First-principles data

rev-vdW-DF2 gives the elementary step *Al(N(CH3)2)3Cl → *Al(N(CH3)2)3 + *Cl over the Al-terminated Al3Ta (110) facet a stretched Al-Cl bond length in the TS geometry (bond breaking) of 2.79 Å, an abs(ν_imag) at the TS, rigid slab of 75 cm^-1, a net charge on the adsorbate at the saddle point (Bader partitioning) of -1.26 e and a ZPE correction to the forward barrier of -0.05 eV.
HSE06 on r2SCAN geometries gives an In atom (neighbours O at 2.05, 2.05, 2.11, 2.17 and 2.38 Å; nearest metal In at 3.16 Å; 3.01 Å from the defect) at an O vacancy (charge +1; the missing O was bonded to 3 In; nearest metals In at 2.2 Å, In at 2.3 Å, In at 3.0 Å, Zn at 3.2 Å and In at 3.7 Å) in low-density amorphous InGaZnO4 (4.75 g/cm³) (remark: a learned potential made the glass; this form is never the stable one in HSE06) a s-channel spin population in the atom's projector augmented-wave sphere of 0.009 electrons, a p-orbital spin population in the atom's PAW sphere of 0.000 electrons and a spin-up minus spin-down d occupation in the atom's PAW sphere of 0.000 electrons.